Compound; Theory; Remark; Work of separation W_sep [J m⁻²]
NdTe(100) on La2Si2O7(001); r2SCAN+rVV10; this method failed a lab check: work of separation; 0.990